Computed values

Within DFT (LDA), As3GaIn3Sb [Pmm2, No. 25] is found to have a mean atomic volume of 28 A^3/atom.